Calculated properties

Within PET-OMat-S (machine-learned potential), Cd3 Hg3 S2 Se4 (space group P-3m1) (remark: without LO-TO splitting) is found to have a highest phonon wavenumber at q = 0 (without LO–TO splitting) of 228 1/cm.
dhcp Pd (space group P63/mmc) (-0.8% uniaxial strain along [11-20]) was studied in r2SCAN meta-GGA, where its lattice parameter a equals 2.760 angstrom, its unit-cell edge length c equals 9.113 angstrom, its ρ equals 11.84 g/cm^3, its average nearest-neighbor distance ⟨dNN⟩ equals 2.732 angstrom, its shortest center-to-vertex distance in the Pd coordination polyhedron equals 2.732 angstrom and its maximum distance from Pd to its first-shell neighbors equals 2.783 angstrom. As measured, unstrained Pd (Fm-3m) has a density of 12.02 g/cm³ (at STP).
Ni1 P2 V1 (space group P6₃/mmc) was studied in r2SCAN meta-GGA, where its ρ equals 5.556 g/cm^3, its average nearest-neighbor distance ⟨dNN⟩ equals 2.314 angstrom, its lattice parameter a equals 3.285 angstrom, its unit-cell edge length c equals 10.97 angstrom and its average V-site bond length (8 nearest neighbors) equals 2.484 angstrom.
Within mBEEF, H3 Na2 Rb1 (space group Immm) is found to have a ΔHf of -0.29 eV atom⁻¹.
Ba4 Hf3 O12 Sn1 (space group P4/mmm) was studied in r2SCAN meta-GGA, where its CBM effective mass equals 0.59 m_0.
C1 Mo1 O2 Ta2 (space group Pm) was studied in HSE06 hybrid DFT, where its calculated band gap equals 0.00 eV.
Ni1 Ru2 W1 (space group P4/mmm) (+2% uniaxial strain parallel to [001]) was studied in HSE06 hybrid DFT, where its D(E) averaged from about 0.2 eV below to about 0.2 eV above EF equals 0.340 states/eV per atom, its average electron speed at the Fermi level equals 7.162 10⁵ m/s, its strain energy per atom equals 4.629 meV per atom and its uniaxial stress (+ tensile, − compressive) equals 5.713 GPa.
Within r2SCAN+D3(BJ), F3 Li2 Rb1 (space group I4/mmm) is found to have a hole eff. mass (directional harmonic avg.) of 2.290 m_0.
B1 Ni1 W1 (space group Cmcm) was studied in optB88-vdW, where its cell volume per atom equals 10.6 Å³ per atom.
Within r2SCAN meta-GGA, Al4 In1 P4 Sb1 (space group I-4) is found to have a cell volume per atom of 23.1 Å³ per atom.
Within SOGGA11, Sn1 V1 Zr1 (space group I4/mmm) is found to have a ΔHf of -0.43 eV atom⁻¹.
CrPt (space group P4/mmm) was studied in DFT-LDA (remark: not the ground state; doubtful), where its magnetization M equals 0.10 Bohr magnetons per atom.